Computed values

[rev-vdW-DF2//r2SCAN+rVV10] (100) surface of δ-ZnCl2, ligand transfer Cl* + Sn(acac)2 → acac* + SnCl(acac), which hands acac to a top Zn atom (originally bonded to 4 Cl), simulation cell with a 1.82 nm² cross-section parallel to the surface (remark: r2SCAN+rVV10 missed its lab check on barriers; a lower path may exist; no saddle was found): activation barrier (from the adsorbed state) = 1.05 eV
[TASK on r2SCAN+rVV10 geometries] polar o-phase (Pca21) Hf0.5Zr0.5O2 (111) layer between two grounded Rh (111) contacts, 6 cation planes thick, ordered alloy, fcc Rh strained to fit the film, abrupt single-domain model, polarization counted from cubic fluorite, with 1 O removed for each outermost cation at its top interface (remark: not checked against measurements; such voltages were far off in lab checks, mostly with the wrong sign): built-in voltage (top electron barrier minus bottom, at zero displacement field) = -0.63 V
[RPBE] single Fe adatom at a close-packed step on the Ir(100) surface (remark: the same calculation in r2SCAN+rVV10 missed its lab check on metal adatoms): adsorption energy at the step's foot, from the free atom (negative if bound) = -4.862 eV
[PBE0-D3(BJ)/SMD//B3LYP-D4 with no outer waters] reaction [Fe(C6H5N3)(H2O)5]³⁺ + C6H5N3 ⇌ [Fe(C6H5N3)2(H2O)4]³⁺ + H2O in aqueous solution, ligand, in any protonation state: benzotriazole (remark: the same calculation in ωB97M-V/SMD missed its lab check; the method's mean absolute error on like measurements is 10.0 log units): log10 of the binding constant at 25 °C = 2.5
[PBEsol on r2SCAN geometries] substitutional iridium on an titanium site in a-TiSi, mean value over the sites sampled (remark: not checked against measurements; a learned potential made the glass; some hops differ from the host atom's; sites were chosen for an easy hop of the host's atom): binding energy to a neighbouring Ti vacancy (positive if they attract) = -0.41 eV, activation energy of the vacancy hop relative to Ti's own (barrier difference less binding) = 0.12 eV
[DFT (r2SCAN)] diamond cubic silicon, interstitial ruthenium atom (Ru_i), spin state with total moment 1 μB for defect charge +1 and 2 μB for defect charge 0 (remark: one charge would lose its carrier to a band; this method missed its lab check): transition level above valence band (+1/0) = -0.05 eV, transition level below conduction band (+1/0) = 0.82 eV; vs experiment: Si (Fd-3m): defect level above the valence band = 0.26 eV (for Ru, donor, probably interstitial, activation energy), defect level above the valence band = 0.26 eV (for Ru, donor, interstitial (uncertain))
[DFT (PBEsol)] single Sn adatom at a close-packed step on the Mo(110) surface: energy at the step's foot relative to the terrace = -0.748 eV
[PBEsol on HSE06 geometries] wurtzite gallium nitride (P6_3mc, hexagonal), manganese–fluorine complex (Mn_Ga–F_i), charge 0, spin 3/2, about Cs symmetry, nucleus: Mn with 1 F at 1.82 Å and 4 N at 1.92 to 2.02 Å, part of the defect and with the most spin (remark: transition-metal guests' couplings missed their lab check; the orbital term is left out, and may be large): isotropic ⁵⁵Mn hyperfine coupling a = -92.0 MHz, axial ⁵⁵Mn hyperfine coupling b (A∥ = a + 2b) = 19.8 MHz
[hybrid DFT (HSE06)] sinoite (disilicon dinitride oxide), boron–oxygen complex (B_Si–O_N), charge -1, spin 1/2, about C1 symmetry, nucleus: N with 1 B at 1.54 Å and 2 Si at 1.70 to 1.71 Å, 1.54 Å from the atom with the most spin (remark: this charge is never the stable one): isotropic ¹⁴N hyperfine coupling a = 13.2 MHz, axial ¹⁴N hyperfine coupling b (A∥ = a + 2b) = 2.52 MHz, quadrupole coupling eQVzz/h of ¹⁴N = -2.09 MHz, field-gradient asymmetry η = 0.31, net spin on the atom (in its Voronoi cell) = 0.060 electrons, net s spin on the atom (in its PAW sphere) = 0.004 electrons
[ωB97M-V//r2SCAN+rVV10] SnF4(001), reaction Sn* + 4 F* + 3 HCOOH(g) → Sn vacancy + SnF(HCOO)3(g) + 3 HF(g) at a top Sn atom (originally bonded to 6 F), 1.65 nm² cell (remark: r2SCAN+rVV10 missed its lab check on which materials etch): overall reaction energy per atom removed = 3.80 eV
[HSE06 on r2SCAN geometries] InGaZnO4 (amorphous, quench rate = 3 K/ps), O atom (bonded to 2 Ga and 1 Zn at 1.84 to 1.93 Å), no defects, quench #6 (remark: such values missed their lab check; a learned potential made the glass): quadrupole coupling C_Q of ¹⁷O = 5.37 MHz
[HSE06 on r2SCAN geometries] a-InZnO (In:Zn = 2:1), O atom (bonded to 2 In and 2 Zn; 2.77 Å from the defect) at an O vacancy holding one H (charge +1; as H on metal; the missing O was bonded to 3 In and 1 Zn; nearest metals In at 2.1 Å, In at 2.2 Å, In at 2.5 Å, Zn at 2.7 Å and In at 3.6 Å) (remark: such values missed their lab check; a learned potential made the glass; includes a lasting rearrangement of the glass): quadrupole coupling C_Q of ¹⁷O = 2.53 MHz
[r2SCAN on HSE06 geometries] C (Fd-3m), Be on C's site next to Mg on C's site, charge +1, spin 1/2, about Cs symmetry, nucleus: Mg with 1 Be at 1.91 Å and 8 C at 2.02 to 2.58 Å, part of the defect, 2.02 Å from the atom with the most spin (remark: the isotropic part lacks core polarization): isotropic ²⁵Mg hyperfine coupling a = 6.55 MHz, axial ²⁵Mg hyperfine coupling b (A∥ = a + 2b) = 2.25 MHz
[PBEsol ΔSCF on r2SCAN+rVV10 geometries] 0.25 ML O(hcp)/Ru(0001)-(2×2), surface Ru atom (bonded to 9 Ru, and to Cl and W of the adsorbate; 1.1 Å below the adsorbate-free surface's top heavy atom) beside reacted WCl6 (split into Cl4W (on O and Ru) and 2 × Cl (on Ru)), surface concentration Γ = 0.99 nm⁻² (remark: its lab check passed, but had no case like this; other products may be lower): core-level Ru 3d5/2 binding energy (from the Fermi level, calibrated to one measured line) = 279.77 eV, core-level Ru 3d5/2 binding-energy shift (relative to the substrate's own line) = -0.22 eV
[one-shot HSE06 on r2SCAN+rVV10 orbitals and geometries] unsupported (01-11)-oriented slab of 6 cation layers from the P-3m1 hexagonal polymorph of La2O3, 3 HF adsorbed per side per 55 Å², (2×1) surface unit cell, indices of the 3.9 × 3.9 × 6.1 Å bulk cell (remark: not checked against measurements; sensitive to the arrangement of H): change in ionisation energy from the bare film (from the bulk band edge, mean of both faces) = 0.49 eV
[G0W0@ωB97X-D3(BJ)//ωB97X-D3(BJ)] gaseous NiH(iPr-amd), name: (N,N'-diisopropylacetamidinato)hydridonickel (remark: not checked against measurements): binding energy of occupied level 1 (counted from the highest, with levels of like energy grouped) = 7.8 eV, binding energy of occupied level 2 (counted from the highest, with levels of like energy grouped) = 8.8 eV, binding energy of occupied level 3 (counted from the highest, with levels of like energy grouped) = 9.5 eV, binding energy of occupied level 4 (counted from the highest, with levels of like energy grouped) = 9.7 eV, binding energy of occupied level 5 (counted from the highest, with levels of like energy grouped) = 9.8 eV, binding energy of occupied level 6 (counted from the highest, with levels of like energy grouped) = 10.1 eV
[r2SCAN-D4/SMD//B3LYP-D4] Ge-H oxidation step for SiGe in aqueous PAA (peracetic acid) modeled with the Ge(GeH3)(SiH3)2-H cluster, oxidation by a one-step mechanism, 1 mol dm⁻³ etchant, 3 explicit water molecules added (remark: this method missed its lab check; B3LYP-D4 and ωB97M-V disagree, so the saddle may be misplaced; ωB97M-V's barriers for Ge and SiGe are far above those from measured etch rates): Gibbs energy barrier at 25 °C (largest rise from the reactants or any minimum reached first) = 58.6 kJ/mol, log10 of the Eyring rate per bond in s⁻¹ (25 °C, 1 mol/L of etchant) = 2.5
[ωB97X-D3(BJ)] the transition state of the gas-phase ligand exchange Ga(CH3)3 + SiCl(CH3)3 → Ga(CH3)2Cl + Si(CH3)4, singlet path: Si-C distance (forming bond) = 2.47 Å, Si-C Mayer bond order (forming bond) = 0.41
[DFT (r2SCAN)] a-GaZnO (Ga:Zn = 1:2), 9 non-hydroxyl O atoms (those within 4 Å of the defect) at interstitial H (charge -1; as a hydroxyl; nearest metals Zn at 2.3 Å, Zn at 2.4 Å, Zn at 2.6 Å, Zn at 2.7 Å and Ga at 3.0 Å) (remark: not checked against measurements; a learned potential made the glass; metals trap two of the electrons, and in HSE06 such forms are almost never as stable as charge +1; includes a lasting rearrangement of the glass; without the cell's charged background, about 0.2 eV higher per unit of positive charge): mean initial-state O 1s binding-energy shift (relative to the same atoms without the defect) = 0.11 eV
[BEEF-vdW on rev-vdW-DF2 geometries] α-Al2O3(1-102) (hydroxylated, terminal OH 4.1/nm², bridging OH 4.1/nm²), ordered monolayer of the aminosilane C8H21NSi (O-H* + R-SiMe2(NMe2) → O-SiMe2R* + HNMe2, R = butyl), 2-molecule cell, 2.74 molecules/nm² (remark: not checked against measurements): reaction energy per molecule (from the uncoated surface and the gas, negative if favourable) = -1.01 eV
[rev-vdW-DF2 on r2SCAN+rVV10 geometries] single Cs atom on suspended single-layer 1T-HfSe2 with one V_Se in the top face (remark: the same calculation in r2SCAN+rVV10 missed its lab check): binding energy (at its deepest site, against the free atom, positive if bound) = 2.52 eV, energy relative to an adatom on the pristine sheet (at its deepest site) = 0.18 eV
[DFT (r2SCAN)] 4H-silicon carbide, copper on the silicon site (Cu_Si), at a hexagonal (h) Si lattice site, total spin moment 2 μB in the +1 charge state and 3 μB in the 0 charge state (remark: the spin is unsure; one charge would lose its carrier to a band; from an extrapolated curve; such barriers missed their lab check, and real ones can be far lower): Marcus capture barrier (hole capture at charge 0) = 0.04 eV
[DFT (r2SCAN)] c-boron nitride, magnesium–oxygen complex (Mg_B–O_N), charge 0, atom: O with 3 B at 1.58 Å and 1 Mg at 1.81 Å, part of the defect: Bader charge of O (ground state) = -1.59 e
[r2SCAN+rVV10] clean (110) face of GeO2 in the tetragonal rutile structure, etch step *GeBr2 + HBr(g) → *GeBr2-Br + H (on 1 O) (HBr splitting its H-Br bond; once the site has reacted with 2 HBr), computational cell spanning 1.07 nm² in the surface plane (remark: sensitive to the slab's thickness; charges from the smooth valence density): Bader charge of the reacting Ge atom at the transition state = 1.96 e, Bader charge of the reacting O atom at the transition state = -1.26 e, Bader charge of the reacting Br atom at the transition state = -0.49 e, Bader charge of the reacting H atom at the transition state = 0.54 e